Calculated properties

When an adlayer of N(CH3)2 on Mo(321) (1.11 nm² cell) is calculated with optB88-vdW//rev-vdW-DF2, the Ē_f per adsorbate (θ = 6.3 nm⁻², zero of energy: CH4(g), NH3(g), H2(g)) is 0.93 eV.
When an adlayer of MoCp on Si-terminated hexagonal MoSi2(10-11) (1.07 nm² cell) is calculated with rev-vdW-DF2 (remark: not checked against measurements), the average formation energy per adsorbed species at 0.9 per square nanometre, referred to solid molybdenum and the gases CH4 and H2 is 4.26 eV, the average formation energy per adsorbed species at 1.9 per square nanometre, referred to solid molybdenum and the gases CH4 and H2 is 4.32 eV and the average formation energy per adsorbed species at 2.8 per square nanometre, referred to solid molybdenum and the gases CH4 and H2 is 4.37 eV.
We ran rev-vdW-DF2 on an adlayer of SiH on Si-terminated C54-TiSi2(111) (1.36 nm² cell) (remark: not checked against measurements) and found that its integral formation energy per adsorbate at 0.7 nm⁻², SiH4(g)/H2(g) references is -0.17 eV.